{"formula": "MgPt₆Bi", "sg": "P4/mmm", "case": "neutral Mg self-interstitial, 32-atom cell", "xc": "PBEsol", "near-Fermi-level density of states (DOS, window half-width ≈ 0.4 eV) [states/eV per atom]": 0.488}
{"formula": "Pd4Ag5", "sg": "C2/m", "case": "Pt substituting for Pd (next to 8 Ag and 4 Pd), 1 in 16", "xc": "BLYP", "near-Fermi-level density of states (DOS, window half-width ≈ 0.4 eV) [states/eV per atom]": 0.443}
{"formula": "MnPt₁₄Pd", "sg": "P4/mmm", "case": "neutral Mn-on-Pt antisite (site 3 of 5), 32-atom cell", "xc": "PBEsol", "near-Fermi-level density of states (DOS, window half-width ≈ 0.4 eV) [states/eV per atom]": 1.281, "spin polarisation near the Fermi level [%]": 12.17, "net μ_spin per cell [μ_B]": 12.44, "largest single-site spin moment (m_max) [μ_B]": 3.741}
{"formula": "PdW₃₁", "sg": "Fm3̄m", "xc": "vdW-DF3-opt1", "near-Fermi-level density of states (DOS, window half-width ≈ 0.4 eV) [states/eV per atom]": 0.545}